Calculated properties

oxidation of the Si–Ge bond in the SiGe cluster model SiH3-GeH3 by ClO⁻ in water, concerted oxidation with 3 additional explicit waters, etchant concentration 1 mol L⁻¹
functional: LC-ωPBE-D3(BJ)/SMD//B3LYP-D4
remark: this method missed its lab check
ΔG of the reactant complex vs. separated reactants (25 °C): 27.5 kJ mol⁻¹
Gibbs energy of the transition state relative to the separated reactants (Si-O forms, Ge-O forms, Si-Ge breaks and O-Cl breaks, 25 °C): 84.4 kJ/mol
Gibbs free energy of the product complex relative to the separated reactants at 25 °C: -377.7 kJ mol⁻¹

zinc-blende ZnS (F-43m), Au on Zn's site, charge -1
functional: r2SCAN meta-GGA
remark: such values missed their lab check, which had only other elements
initial-state S 2p core-level binding-energy shift relative to the perfect crystal, averaged over 4 atoms 2.5 Å from the defect center: -0.65 eV
initial-state Zn 2p core-level binding-energy shift relative to the perfect crystal, averaged over 11 atoms 3.8 Å from the defect center: -0.46 eV

reactant adduct in the vapor-phase protolysis step BCl3 + CH3C(O)OH → BCl2OC(CH3)(O) + HCl, 2S+1 = 1
functional: ωB97X-D3(BJ)
length of the B–Cl bond that is cleaved in the reaction: 1.87 Å
Mayer bond order for the boron–chlorine bond that undergoes cleavage in the reaction: 1.03
length of the H–O bond that is cleaved in the reaction: 1.00 Å
Mayer bond order for the hydrogen–oxygen bond that undergoes cleavage in the reaction: 0.84
boron–oxygen distance for the bond that the reaction forms: 1.56 Å
B-O MBO (bond formed on reaction): 0.78

gaseous CoCl2(NH2), name: amidodichlorocobalt
functional: G0W0@ωB97X-D3(BJ)//ωB97X-D3(BJ)
remark: not checked against measurements
binding energy of the occupied level numbered 7 from the HOMO, degenerate sets counted once: 11.5 eV
binding energy of the occupied level numbered 8 from the HOMO, degenerate sets counted once: 11.5 eV
binding energy of the occupied level numbered 9 from the HOMO, degenerate sets counted once: 11.7 eV
binding energy of the occupied level numbered 10 from the HOMO, degenerate sets counted once: 12.2 eV
binding energy of the occupied level numbered 11 from the HOMO, degenerate sets counted once: 12.3 eV
binding energy of the occupied level numbered 12 from the HOMO, degenerate sets counted once: 12.6 eV

ferroelectric Pca2_1 ZrO2(001) film sandwiched between N-terminated MoN(0001) electrodes under short-circuit conditions, 8 cation layers, mismatch taken up by straining the NiAs-type MoN, abrupt interfaces, no domain walls, P = 0 taken at cubic fluorite
functional: self-consistent HSE06 on r2SCAN+rVV10 geometries
remark: not checked against measurements; the electrode is strained by up to 7.6%; an electrode reconstructed; a hybrid is unreliable in the metal
internal electric field along the film normal (positive along the polarization): 11.9 MV/cm

In cluster with 4 atoms on Ag(111), most stable configuration found, no reaction with the surface
functional: DFT (PBEsol)
remark: the same calculation in r2SCAN+rVV10 missed its lab check; a larger cell may hold a lower, longer shape
binding energy per atom relative to isolated adatoms (positive = bound): 0.23 eV
detachment energy of one atom to an isolated adatom: 0.40 eV
energy released per atom on forming the adsorbed cluster from free gas-phase atoms (positive if exothermic): 2.75 eV
binding energy relative to separate adsorbed clusters of 2 and 2 atoms (positive if bound): 0.53 eV

diamond (C), yttrium substitutional (Y_C), charge 0, spin 1/2, about Cs symmetry, nucleus: Y with 12 C at 1.94 to 2.65 Å, part of the defect, 1.94 Å from the atom with the most spin
functional: PBEsol on HSE06 geometries
Voronoi atomic spin population ρ: 0.132 electrons

monoclinic HfO2 (P21/c, No. 14), substitutional fluorine on the oxygen site next to substitutional lutetium on the hafnium site (F_O–Lu_Hf), charge -1, spin 1/2, on the O site with 3 Hf at a mean 2.08 Å, about C1 symmetry, nucleus: Hf with 7 O at 2.07 to 2.25 Å, 3.2 Å from the atom with the most spin
functional: PBEsol on HSE06 geometries
remark: hardly checked against measurements for such a metal; the orbital term is left out, and may be large; the isotropic part lacks core polarization
isotropic hyperfine coupling constant of ¹⁷⁷Hf: -10.5 MHz
axial part (A∥ − A_iso)/2 of the ¹⁷⁷Hf hyperfine tensor: 5.53 MHz

the reaction SiClCH3* → CH3* + SiCl* on Mo/Si-terminated tetragonal MoSi2(110)
functional: rev-vdW-DF2
C-Si separation at the saddle point for the dissociating bond: 2.45 Å
magnitude of the TS imaginary frequency with the slab atoms held fixed: 225 cm-1
net Bader charge of the adsorbate at the transition state: -0.57 e
ΔE_ZPE‡ for the forward reaction: -0.03 eV

ferroelectric Pca2_1 Hf0.5Zr0.5O2(001) film sandwiched between W(110) electrodes under short-circuit conditions, 8 cation planes thick, ordered alloy, bcc W strained to fit the film, abrupt single-domain model, polarization counted from cubic fluorite, with Nb in place of all the outermost cations and 1/2 O added for each outermost cation at its top interface
functional: PBEsol on r2SCAN+rVV10 geometries
remark: not checked against measurements; such voltages were far off in lab checks, mostly with the wrong sign
Vbi at D = 0 (top electron barrier minus bottom): -0.07 V

amorphous indium gallium zinc oxide with an atomic ratio of In:Ga:Zn = 1:1:2, O atom (bonded to 1 In, 1 Ga and 1 Zn; 3.80 Å from the defect) at interstitial H (charge +1; as a hydroxyl; nearest metals Zn at 2.4 Å, In at 2.6 Å, In at 2.7 Å, Zn at 2.9 Å and Zn at 3.0 Å)
functional: HSE06 on r2SCAN geometries
remark: such values missed their lab check; a learned potential made the glass
¹⁷O C_Q: 3.57 MHz

near-interface N_O with added F in a-SiO2/a-InGaZnO4 (model 2), at a depth of 3.5 Å in amorphous InGaZnO4 from interface 1
functional: HSE06 hybrid DFT
remark: one site in one model; its depth differs with its charge; this method missed its lab check
Fermi contact coupling of 14N at the atom carrying the most spin, charge state -1: 36.1 MHz

a single Co adatom on fcc Co(111)
functional: RPBE
remark: the same calculation in r2SCAN+rVV10 missed its lab check on metal adatoms
energy change on adsorbing an isolated atom on the surface (negative if bound): -3.457 eV

SiO2 (amorphous) with 2.1 × 10¹⁴ OSiMe3/cm² and 2.1 × 10¹⁴ OH/cm², etch step (*O)3Si(OH) + HF(g) + NH3(g) → (*O)3SiF + H2O(g) + NH3(g) (HF replacing OH, with NH3 as the proton's relay), Si site, reactant r(Si-O) = 1.60, 1.61, 1.62, 1.65 Å, rupture of the 1.62 Å bond, A_cell = 1.45 nm²
functional: HSE06-D3(BJ)//r2SCAN+rVV10 with a ωB97M-V cluster correction
remark: r2SCAN+rVV10 missed its lab check on barriers; a proton is already shared or passed in the adsorbed state; one patch of a glass that a learned potential made; one site of one small amorphous model
energy barrier from the adsorbed reactants to the transition state: 0.93 eV
largest forward energy span between any two states of the reaction profile, including desorption: 1.22 eV

monoclinic ZrO2 (P21/c, No. 14), substitutional carbon on the oxygen site next to substitutional carbon on the oxygen site (C_O–C_O), charge -1, spin 1/2, on the O site with 4 Zr at a mean 2.21 Å and the O site with 3 Zr at a mean 2.09 Å, about C1 symmetry, nucleus: Zr with 6 O at 2.11 to 2.21 Å and 1 C at 2.41 Å, 2.95 Å from the atom with the most spin
functional: PBEsol on HSE06 geometries
remark: not checked against measurements; this charge is never the stable one
quadrupolar coupling constant of ⁹¹Zr: -21.0 MHz

zinc-blende GaP, substitutional chromium on the gallium site (Cr_Ga), charge -2, spin 5/2, about Td symmetry, nucleus: P with 3 Ga at 2.31 Å and 1 Cr at 2.40 Å, 2.4 Å from the atom with the most spin, mean of 4 alike
functional: HSE06 hybrid DFT
remark: the isotropic part lacks core polarization
isotropic hfcc a(³¹P): -40.3 MHz
dipolar ³¹P hyperfine coupling T (A∥ = A_iso + 2T): -1.07 MHz

BN (F-43m, No. 216), interstitial nickel (Ni_i) diffusion, path: the lowest for long-range travel, charge 0
functional: r2SCAN meta-GGA
remark: not checked against measurements
barrier height for migration: 1.31 eV
migration volume ΔVm = ∂Em/∂P: -0.1 Å³
strain derivative of the migration barrier for biaxial strain in the (001) plane (tensile positive), minimum over orientations: -2 meV/%
rate of change of the diffusion barrier with equibiaxial tensile strain in the (001) plane, highest value over orientations: 9 meV/%
min. dE_m/dε over orientations (uniaxial stress ∥ [110], tensile ε > 0): -153 meV/%
maximum strain derivative of the migration barrier over orientations, uniaxial stress along [110] (tensile strain positive): 151 meV/%

reaction Cu(P(CH3)3)(Cp)* → Cu(cyclo[CCHCHCHCH])(P(CH3)3)* + H* on Al-terminated θ-CuAl2(001) precovered with 6.0 C2H5 per nm², simulation cell of 1.83 nm² in the surface plane
functional: harmonic transition-state theory on r2SCAN+rVV10//rev-vdW-DF2
remark: the same calculation in rev-vdW-DF2 missed its lab check on clean surfaces' barriers; the barrier may be too high, as the path starts above the reactants' lowest state; the surface itself rearranges; the layer rearranges into a higher form than its reference, and a lower one may exist; the search may have missed a lower arrangement of the layer; may be too fast, as any rise to the separated fragments isn't counted
log10(sr) at 300 °C, with sr the reactive sticking coefficient without blocking by the layer: -23.1

wurtzite AlN (P63mc, No. 186), substitutional beryllium on the aluminum site next to substitutional germanium on the aluminum site (Be_Al–Ge_Al), minimum-energy configuration at every charge state
functional: r2SCAN meta-GGA
remark: not checked against measurements
lowest principal elastic dipole moment at charge 0 (positive sign: defect expands the lattice): -5.7 eV
middle principal value of the elastic dipole tensor Pij at q = 0 (positive = expands the crystal): -5.2 eV
largest eigenvalue of the defect force-dipole tensor at charge 0 (positive when the defect expands the lattice): -4.4 eV

rutile SnO2 (P42/mnm, No. 136), substitutional rhodium on the tin site (Rh_Sn), charge +1, S = 1, approximately D2h symmetry
functional: r2SCAN on HSE06 geometries
net unpaired spin on all oxygen atoms combined: 0.94 electrons
net unpaired spin on all rhodium atoms combined: 1.07 electrons
net unpaired spin on all tin atoms combined: -0.01 electrons

Mo (Im-3m, No. 229), interstitial-substitutional H-P pair (P on the Mo site), 108-site supercell, pair separation 4.21 Å, 1 common host neighbor, H coordinated by 4 Mo
functional: PBEsol on rescaled r2SCAN geometries
remark: not checked against measurements; may not be converged with the k-mesh
binding energy Eb (positive values indicate an attractive interaction): 0.042 eV

clean rutile GeO2 (110) surface, ordered monolayer of the sulfonic acid C6H6O3S (R-SO3H → RSO3* + H*, R = phenyl, H* on a surface anion), 3.74 molecules per square nanometre, with 2 in the computational cell
functional: optB88-vdW on rev-vdW-DF2 geometries
remark: not checked against measurements; sensitive to the slab's thickness
grafting energy per molecule from the vapour onto the ungrafted surface (favourable when negative): -2.53 eV

(100) germanium substrate, originally bare with buckled dimers in a p(2×2) pattern, that has taken up 1.6 × 10¹⁴ Br atoms cm⁻², recoil ejection of Br from the surface, T = 0 K, cell area A = 1.28 nm², outward recoil ⊥ surface, outermost Br bound to 1 surface Ge
functional: RPBE on r2SCAN geometries
remark: the same calculation in r2SCAN missed its lab check on differences between elements' cohesive energies
unrelaxed removal energy of neutral Br (all atoms fixed): 2.94 eV

InGaZnO4 (space group R3m) with 4% W substitution on the In sublattice (4.9×10²⁰ cm⁻³), layered crystal, Ga and Zn never sharing a layer, neutral dopant supercell, cell not relaxed after doping (undoped r2SCAN lattice), 3m site, no spin-orbit
functional: r2SCAN meta-GGA
remark: not checked against measurements; dopant states pin the Fermi level, so the carrier count is an estimate
Fermi level position with respect to the conduction band edge (EF − Ec): 0.677 eV

α-phase Ga2O3 (space group R-3c) with 3.12% of the Ga atoms replaced by Ce (1.3×10²¹ cm⁻³), without spin-orbit coupling, periodic arrangement of neutral dopant atoms, undoped bulk r2SCAN cell dimensions
functional: r2SCAN meta-GGA
remark: not checked against measurements; dopant states pin the Fermi level, so the carrier count is an estimate
M_tot per dopant: 0.91 μB
local magnetic moment of Ce: 0.81 μB
magnetic moment on the neighbours of Ce: -0.03 μB

amorphous form of Ga2O3, Ga atom (bonded to 5 O at 1.84 to 2.24 Å), melt-quench model no. 5, without defects
functional: HSE06 on r2SCAN geometries
remark: such values missed their lab check; a learned potential made the glass
quadrupole interaction constant C_Q of the ⁷¹Ga nucleus: -19.7 MHz

amorphous As2Se3 network, one H2O molecule, at the migration bottleneck of one glass model, centred 2.07 Å from the nearest atom before gas insertion, tightest contact 2.15 Å from guest H to host Se
functional: r2SCAN+rVV10
remark: not checked against measurements; a learned potential made the glass; one of the path's saddles is unconfirmed, so the barrier may be too low; a lower path may be missing
bottleneck energy of the easiest permeation path through the glass, relative to the permeant in vacuum: 0.40 eV
energy barrier for diffusion along the easiest path through the glass (highest point minus lowest-energy site): 0.91 eV
zero-point vibrational energy correction to the permeation barrier height: 0.07 eV

diamond cubic Si, antimony substitutional next to interstitial fluorine (Sb_Si–F_i), spin-polarized, total moment 0 μB at charge state +2 and 1 μB at charge state +1
functional: r2SCAN meta-GGA
remark: one charge is never the lowest (negative U); the pair isn't bound at some charges
configuration coordinate displacement ΔQ for the +2/+1 transition: 1.37 amu^½ Å
peak atomic displacement for the +2/+1 charge-state pair: 0.15 Å

wurtzite GaN, substitutional manganese on the gallium site next to substitutional silicon on the gallium site (Mn_Ga–Si_Ga), charge +1, Cs symmetry, local vibrational mode: the 2nd highest of 8
functional: RPBE at r2SCAN's lattice
remark: may lie within the host's longitudinal optical band
wave number within the harmonic approximation: 779 cm-1

reaction CH3CH2CH2* → CH3CH2CH* + H* on D023-ZrAl3(110)
functional: non-spin-polarized r2SCAN+rVV10//rev-vdW-DF2
remark: the same calculation in rev-vdW-DF2 missed its lab check; these minima needn't be the lowest
forward energy barrier measured from the nearest reactant-side minimum along the reaction path: 1.274 eV
barrier of the reverse reaction from the nearest minimum on the product side of the transition state: 1.328 eV

aqueous Si–N cleavage in a silicon nitride cluster model (ring Si(NH2)2NH(SiH2NH)3, site Si(NH2)2-NH, etching species OH⁻), associative attack at 1 molar etchant, with 3 more water molecules included explicitly
functional: PBE0-D3(BJ)/SMD//B3LYP-D4
remark: this method missed its lab check; the change with temperature is unreliable; ωB97M-V's Si-N barriers are far below those from measured etch rates
log10 of the reaction rate per bond in 1/s from the Eyring equation at 80 °C with 1 M etchant: 0.9

amorphous SiO2 with a monoclinic HfO2(001) overlayer, O atom (bonded to 1 Si at 1.59 Å and 1 Hf at 1.98 Å with an angle of 144°; 4.5 Å from the defect's centre; 1.3 Å into the amorphous SiO2 from the interface) at an O vacancy (charge 0; 0.6 Å into the amorphous SiO2 from the interface) in a stack
functional: HSE06 ΔSCF
remark: atoms' shifts narrowly missed their lab check; one small model of the interface; includes this model's interface dipole
shift in the oxygen 1s binding energy from its average in the interior of the monoclinic HfO2 in the structure without the defect: -0.13 eV